Simulation summary

We ran r2SCAN+U on monoclinic LiFeMoO4Cl (P21/m) and found that its mean Bader basin volume (Li) is 3.3 Å³, its mean Bader basin volume (Fe) is 10.0 Å³, its mean Bader basin volume (Mo) is 10.9 Å³, its mean Bader basin volume (O) is 16.7 Å³ and its mean Bader basin volume (Cl) is 29.8 Å³.

When orthorhombic Hf4MnCo3 (Pmmm) is calculated with r2SCAN, the mean Bader basin volume (Hf) is 14.1 Å³, the mean Bader basin volume (Mn) is 17.0 Å³ and the mean Bader basin volume (Co) is 17.6 Å³.

We ran r2SCAN+rVV10 on monoclinic Rb2Cu2PuSe4 (C2/m) and found that its mean Bader basin volume (Rb) is 27.3 Å³, its mean Bader basin volume (Cu) is 14.3 Å³, its mean Bader basin volume (Pu) is 19.8 Å³ and its mean Bader basin volume (Se) is 32.3 Å³.

When rhombohedral Ni3AgSb8 (R-3) is calculated with r2SCAN, the mean Bader basin volume (Ni) is 14.2 Å³, the mean Bader basin volume (Ag) is 20.0 Å³ and the mean Bader basin volume (Sb) is 24.8 Å³.

We ran r2SCAN on monoclinic Zr5NbN6 (C2/m) and found that its mean Bader basin volume (Zr) is 11.2 Å³, its mean Bader basin volume (Nb) is 12.8 Å³ and its mean Bader basin volume (N) is 12.2 Å³.

We ran r2SCAN on Nb7Mo5 (Cmmm) and found that its mean Bader basin volume (Nb) is 16.3 Å³ and its mean Bader basin volume (Mo) is 17.7 Å³.

We ran r2SCAN on orthorhombic ZrNi2Ga4 (Pnma) and found that its mean Bader basin volume (Zr) is 14.5 Å³, its mean Bader basin volume (Ni) is 14.3 Å³ and its mean Bader basin volume (Ga) is 14.9 Å³.

When BaZn6Ge2 (P4/mmm) is calculated with r2SCAN, the mean Bader basin volume (Ba) is 26.0 Å³, the mean Bader basin volume (Zn) is 15.4 Å³ and the mean Bader basin volume (Ge) is 24.3 Å³.

When tetragonal MoCr2Pt9 (P4/mmm) is calculated with r2SCAN, the mean Bader basin volume (Mo) is 12.1 Å³, the mean Bader basin volume (Cr) is 9.7 Å³ and the mean Bader basin volume (Pt) is 16.5 Å³.

We ran r2SCAN+rVV10 on Ta2NbTe2Se4 (P3m1) and found that its mean Bader basin volume (Ta) is 14.3 Å³, its mean Bader basin volume (Nb) is 15.3 Å³, its mean Bader basin volume (Te) is 32.9 Å³ and its mean Bader basin volume (Se) is 28.2 Å³.

We ran r2SCAN+rVV10 on cubic antiperovskite Ba3SnO and found that its mean Bader basin volume (Ba) is 28.9 Å³, its mean Bader basin volume (Sn) is 57.8 Å³ and its mean Bader basin volume (O) is 16.1 Å³.

We ran r2SCAN on GdFeO3-type SRO and found that its mean Bader basin volume (Sr) is 15.2 Å³, its mean Bader basin volume (Ru) is 10.4 Å³ and its mean Bader basin volume (O) is 11.7 Å³.

When monoclinic KCaCuCl4 (P21/m) is calculated with r2SCAN+rVV10, the mean Bader basin volume (K) is 21.3 Å³, the mean Bader basin volume (Ca) is 13.5 Å³, the mean Bader basin volume (Cu) is 13.6 Å³ and the mean Bader basin volume (Cl) is 30.5 Å³.

We ran r2SCAN on Cu3Al (P4/mmm) and found that its mean Bader basin volume (Cu) is 13.7 Å³ and its mean Bader basin volume (Al) is 7.2 Å³.

We ran r2SCAN+rVV10 on CsCuPS4 (I4/mcm) and found that its mean Bader basin volume (Cs) is 37.6 Å³, its mean Bader basin volume (Cu) is 16.1 Å³, its mean Bader basin volume (P) is 10.5 Å³ and its mean Bader basin volume (S) is 32.9 Å³.

When monoclinic Sr6Co4O13 (C2/m) is calculated with r2SCAN+U, the mean Bader basin volume (Sr) is 16.0 Å³, the mean Bader basin volume (Co) is 7.8 Å³ and the mean Bader basin volume (O) is 13.3 Å³.

When tetragonal HfZrRu2 (P4/mmm) is calculated with r2SCAN, the mean Bader basin volume (Hf) is 13.1 Å³, the mean Bader basin volume (Zr) is 12.8 Å³ and the mean Bader basin volume (Ru) is 21.2 Å³.

We ran r2SCAN on trigonal Nb2Ru4Zn3 (P-3m1) and found that its mean Bader basin volume (Nb) is 12.8 Å³, its mean Bader basin volume (Ru) is 17.3 Å³ and its mean Bader basin volume (Zn) is 11.8 Å³.

When Ga7AlO12 (P-1) is calculated with r2SCAN, the mean Bader basin volume (Ga) is 7.8 Å³, the mean Bader basin volume (Al) is 3.3 Å³ and the mean Bader basin volume (O) is 12.4 Å³.

We ran r2SCAN on tetragonal Ti3PtGa2 (P4/mmm) and found that its mean Bader basin volume (Ti) is 11.2 Å³, its mean Bader basin volume (Pt) is 20.9 Å³ and its mean Bader basin volume (Ga) is 19.3 Å³.

When hexagonal Zr5FeSb3 (P63/mcm) is calculated with r2SCAN, the mean Bader basin volume (Zr) is 16.4 Å³, the mean Bader basin volume (Fe) is 18.4 Å³ and the mean Bader basin volume (Sb) is 29.2 Å³.

We ran r2SCAN+U on rhombohedral Tl2HgPuCl6 (R3) and found that its mean Bader basin volume (Tl) is 33.4 Å³, its mean Bader basin volume (Hg) is 48.0 Å³, its mean Bader basin volume (Pu) is 18.0 Å³ and its mean Bader basin volume (Cl) is 34.5 Å³.

When tetragonal ScTiN2 (P4/mmm) is calculated with r2SCAN, the mean Bader basin volume (Sc) is 8.1 Å³, the mean Bader basin volume (Ti) is 8.2 Å³ and the mean Bader basin volume (N) is 12.5 Å³.

When Ni5Al2Si (Pbam) is calculated with r2SCAN, the mean Bader basin volume (Ni) is 13.5 Å³, the mean Bader basin volume (Al) is 5.1 Å³ and the mean Bader basin volume (Si) is 11.2 Å³.

When orthorhombic CrRh (Cmmm) is calculated with r2SCAN, the mean Bader basin volume (Cr) is 10.1 Å³ and the mean Bader basin volume (Rh) is 16.9 Å³.

We ran r2SCAN on orthorhombic Nb12PtIn3 (Pmmm) and found that its mean Bader basin volume (Nb) is 17.3 Å³, its mean Bader basin volume (Pt) is 23.4 Å³ and its mean Bader basin volume (In) is 20.6 Å³.

We ran r2SCAN on orthorhombic Y3Al2Ge2 (Immm) and found that its mean Bader basin volume (Y) is 17.5 Å³, its mean Bader basin volume (Al) is 17.1 Å³ and its mean Bader basin volume (Ge) is 33.9 Å³.

When triclinic VS2Br2 (P-1) is calculated with r2SCAN+rVV10, the mean Bader basin volume (V) is 9.2 Å³, the mean Bader basin volume (S) is 22.8 Å³ and the mean Bader basin volume (Br) is 30.8 Å³.

We ran r2SCAN on orthorhombic ZrGa3Al2 (Cmmm) and found that its mean Bader basin volume (Zr) is 15.4 Å³, its mean Bader basin volume (Ga) is 19.5 Å³ and its mean Bader basin volume (Al) is 13.8 Å³.

We ran r2SCAN on triclinic Y2MoO3(SeO3)3 (P-1) and found that its mean Bader basin volume (Y) is 12.2 Å³, its mean Bader basin volume (Mo) is 9.2 Å³, its mean Bader basin volume (Se) is 13.3 Å³ and its mean Bader basin volume (O) is 13.6 Å³.

We ran r2SCAN on tetragonal Sc2RuCu (P4/mmm) and found that its mean Bader basin volume (Sc) is 10.7 Å³, its mean Bader basin volume (Ru) is 24.9 Å³ and its mean Bader basin volume (Cu) is 19.9 Å³.

We ran r2SCAN+rVV10 on tetragonal RaBrF (P4/nmm) and found that its mean Bader basin volume (Ra) is 28.3 Å³, its mean Bader basin volume (Br) is 37.9 Å³ and its mean Bader basin volume (F) is 14.7 Å³.